At the GGA-PBEsol level, RuGe2Al6 (space group P-62m) (remark: without LO-TO splitting) shows a highest zone-center phonon frequency of 322 cm⁻¹.